We ran DFT-LDA on L12 Pt3Ag in Pm-3m (+2.4% biaxial strain in the (001) plane, other dimensions held) and found that its lowest optical phonon at the zone centre (negative if imaginary) is 104.7 cm⁻¹.

We ran MACE-MPA-0 (machine-learned potential) on Ni₅Mo in Cmmm and found that its lowest optical phonon at the zone centre (negative if imaginary) is 139.6 cm⁻¹.